crystal	space group	theory	remark	ΔE$_{f}$ [eV per atom]
Y$_{3}$PdAl$_{3}$Ge$_{2}$	P$\bar{6}$2m	MACE-MPA-0 (machine-learned potential)	-	-0.8
InAt$_{3}$	C2/m	vdW-DF-cx	doubtful: it includes the strain energy of another functional's geometry	-0.5